r2SCAN-L predicts that C8H6N2O2Te4 (No. 2) ((010) in-plane biaxial strain of +3%, no out-of-plane cell relaxation) (remark: doubtful: the gap is so narrow that the bands may be crossed or inverted) has a computed direct gap Eg,dir of 0.288 eV.
PET-OMAD-S+D3(BJ) (machine-learned potential) predicts that Ba3 Bi2 Sb4 (No. 15) (remark: without LO-TO splitting) has a highest Γ-point phonon frequency of 145 1/cm.
GGA-PBEsol predicts that Al2 Co2 Ir1 Rh1 Ti2 (No. 115) has a computed energy gap of 0.00 eV.
r²SCAN gives Se1 Sn3 Te2 (No. 15) (-1.6% equibiaxial strain in (001)) a cell length a of 7.509 Å, a unit-cell edge length b of 13.13 Å, a c lattice constant of 7.778 Å, a D_calc of 6.327 g/cm3, an average nearest-neighbor distance of 3.054 Å and a minimum distance from Sn to its nearest neighbors of 3.012 Å.
GGA-PBEsol gives Ba1 Cd1 Pd2 (No. 59) a heat of formation of -0.48 eV/atom.
GFN1-xTB (tight binding) predicts that Ge1 Sn11 (No. 157) has a c44 of 17.16 GPa, a Poisson's ratio (Hill) of 0.350, a hardness (Vickers, empirical estimate) of 2.992 GPa, a longitudinal acoustic velocity (polycrystalline average) of 3.873 km/s, a transverse elastic wave velocity in the polycrystal of 1.858 km/s and a θD from the mean sound velocity of 193.5 K.
GGA-PBEsol gives Hf1 Ir6 Sn1 (No. 123) a heat of formation of -0.40 eV/atom.
GGA-PBEsol gives Y2S2Se (C2/m) a directionally averaged hole effective mass (harmonic mean) of 0.437 mₑ and an E − E(Immm ordering) of 19.43 meV/atom.
BEEF-vdW gives Ni2In-type MnFeGe (P63/mmc) (+3% uniaxial strain along [1-100]) a D(E) averaged from about 0.2 eV below to about 0.2 eV above EF of 0.708 states/eV per atom, a spin polarisation near the Fermi level of -10.56 % and a largest local spin magnetic moment μ_spin of 2.839 Bohr magnetons.
TASK gives Co2 Ni3 Pt1 (No. 156) (-1.2% equibiaxial strain in (0001)) a D(E) averaged from about 0.2 eV below to about 0.2 eV above EF of 1.032 states/eV per atom, a spin polarisation near the Fermi level of -75.31 % and a largest local spin magnetic moment μ_spin of 2.020 Bohr magnetons.
SevenNet-l3i5 (machine-learned potential) gives Rb2KRuF6 (Fm-3m) a heat of formation of -2.42 eV/atom.
GGA-PBEsol predicts that LiLu2FeO6 (R-3) (spins parallel) has a cell volume per atom of 10.1 Å3/atom.
GGA-PBEsol predicts that Fe2C (I4/mcm) (at 4 GPa) has a cell length a of 4.736 Å, a c lattice constant of 4.437 Å, a D_calc of 8.254 g/cm3, an average nearest-neighbor distance of 2.066 Å, a minimum distance from C to its nearest neighbors of 2.066 Å and a maximum distance from C to its first-shell neighbors of 2.219 Å. Experiment gives Fe2C (phase not stated) at ambient pressure a density of 7.16 g/cm³ (X-ray density).
r²SCAN predicts that B5P2Bi2Sb (R3m) (-2.4% biaxial strain in the (11-20) plane) has a cell volume per atom of 15.8 Å3/atom.
GGA-PBEsol gives Cl2 H1 Na1 (No. 58) (+1.5% strain applied along the [010] axis) a computed energy gap of 5.51 eV.
TPSS predicts that Cu3 Ga5 Ru1 (No. 119) (P = 20 GPa) (remark: doubtful) has a D(E) averaged from about 0.2 eV below to about 0.2 eV above EF of 0.385 states/eV per atom.
HSE predicts that CoRh4Ni2Cu (P4mm) (on the lattice of CoPt4Ni2Cu) has a D(E) averaged from about 0.2 eV below to about 0.2 eV above EF of 0.631 states/eV per atom, a spin polarisation near the Fermi level of -56.76 % and a largest local spin magnetic moment μ_spin of 2.368 Bohr magnetons.
r²SCAN gives Ag2 Ba1 Ge1 S1 Se3 (No. 8) (-0.75% equibiaxial strain in (010)) a strain energy Es of 0.731 meV/atom and an average of the two in-plane principal stresses (tension taken as positive) of -0.547 GPa.
r²SCAN predicts that F4 Mn1 Zn1 (No. 15) has an arithmetic mean of the Voigt and Reuss shear moduli of 24.31 GPa, a VRH Young's modulus of 65.80 GPa, a largest local spin magnetic moment μ_spin of 4.414 Bohr magnetons, a relative energy E_rel (reference: P-1 structure) of 45.09 meV/atom, a Poisson's ratio (Hill) of 0.354 and a longitudinal acoustic velocity (polycrystalline average) of 4.787 km/s.
GGA-PBEsol predicts that Ca4 Co1 Ga8 Ni3 (No. 8) has a D(E) averaged from about 0.4 eV below to about 0.4 eV above EF of 0.525 states/eV per atom.
HSE06+D3(BJ) gives Pd3TeSSe4 (P3m1) (+1.5% biaxial strain in the (0001) plane) a D(E) averaged from about 0.2 eV below to about 0.2 eV above EF of 0.319 states/eV per atom.
MACE-MPA-0 (machine-learned potential) gives Mn4 Pd1 Sc5 (No. 123) a heat of formation of -0.15 eV/atom.
r²SCAN predicts that Cd4 Hg3 S2 Se5 (No. 160) has a heat of formation of -0.39 eV/atom.
LDA predicts that Cu1 Ni3 Pt6 Ru6 (No. 42) has a D(E) averaged from about 0.4 eV below to about 0.4 eV above EF of 1.346 states/eV per atom.